According to HSE06, a neutral Ni vacancy (next to 4 Fe, 4 Ni and 4 Pt) in Fe2Pt3Ni3 [I4122] (32-atom cell, from the pure elements) (remark: doubtful: it includes the strain energy of another functional's geometry) has a formation energy of 1.5 eV.
At the PBEsol level, a neutral lithium interstitial in MgLu2TiO6 [P21/c, no. 14] (40-atom cell, from the pure elements) shows a formation energy of 1.2 eV.
At the HSE06 level, a neutral antimony antisite on the bismuth site in IrBiSb [P-1, no. 2] (36-atom cell, from the pure elements) shows a formation energy of -0.5 eV.
According to LDA, a neutral missing scandium atom in ScSnO2 [R-3m, no. 166] (28-atom cell, from the pure elements) (remark: doubtful: it includes the strain energy of another functional's geometry) has a formation energy of 9.6 eV.
At the PBEsol level, a neutral scandium antisite on the nickel site in ScZrNi2 [Fm-3m, no. 225] (32-atom cell, from the pure elements) (remark: doubtful) shows a formation energy of 2.3 eV.
At the r²SCAN+D3(BJ) level, a neutral O vacancy (next to 2 Ta and 1 Ti) in MgTiTa2O8 [C2] (48-atom cell, from the pure elements) (remark: doubtful: it includes the strain energy of another functional's geometry) shows a formation energy of 5.8 eV.
According to HSE06, a neutral Al vacancy (site 4 of 5) in GaAl5P2As4 [P3m1] (48-atom cell, from the pure elements) (remark: doubtful: it includes the strain energy of another functional's geometry) has a formation energy of 5.4 eV.
According to r2SCAN, a neutral missing yttrium atom in YInAl2N4 [I-4, no. 82] (40-atom cell, from the pure elements) has a formation energy of 8.7 eV.